DFT results

## interfacial Zr at coincident Mo(110)/Ru(0001), solute coverage 1 atom per 1.05 nm², 15:16 coincidence cell, 24.7° rotation, Ru strained 3% and 0.9%
r²SCAN results
remark: not checked against measurements; an idealized interface, with no sites tried inside the Ru
E<sub>seg</sub>^FS, solute from a bulk substitutional site in Mo to the Mo fracture surface (negative = binding): -1.05 eV

## Zn at the Mo(110)/TiN(111) coincidence interface with N-terminated TiN, one solute atom per 0.98 nm², with TiN strained 0.2% and -2.7% to fit a 14:13 surface-cell match at 0.8° rotation
r²SCAN results
remark: not checked against measurements; an idealized interface, with no sites tried inside the TiN; the fracture surfaces are metastable
surface segregation energy, substitutional solute in bulk Mo to the TiN fracture surface, negative if bound: -1.39 eV